Computed values

Formula, Case, Functional, Remark, q_Bader(Ne) [e], Maximum atomic displacement of the glass [angstrom], Distortion energy of the glass matrix [eV], Strain energy remaining after removal of the gas [eV]
amorphous-phase LaAlO3, "one Ne atom, at one cell's bottleneck, in a ring of 1 Al, 3 La and 4 O atoms, centred 1.68 Å from the nearest atom of the undisturbed glass, closest contact Ne to O 2.40 Å, at the transition state", r2SCAN+rVV10, a learned potential made the glass; bonds of the glass change, -0.06, 1.00, 0.90, 0.08